Simulation summary

InGaZnO4 (amorphous, low density, 4.75 g/cm³), Zn atom (bonded to 4 O; 2.73 Å from the defect) at interstitial H (charge -1; as a hydroxyl; nearest metals Ga at 2.5 Å, Zn at 2.7 Å, In at 2.8 Å, In at 3.1 Å and In at 3.1 Å) | LAK on r²SCAN geometries (remark: such values missed their lab check; a learned potential made the glass; metals trap two of the electrons, and in HSE06 such forms are almost never as stable as charge +1; includes a lasting rearrangement of the glass) | quadrupole coupling C_Q of ⁶⁷Zn: -25.1 MHz